Simulation summary

NH₂/Ir(211) with 1.6 EtCp nm⁻² preadsorbed (A = 1.82 nm²) was studied in rev-vdW-DF2, where its minimum adsorbate–surface N–Ir distance equals 2.08 Å and its adsorbate N–H bond length equals 1.02 Å.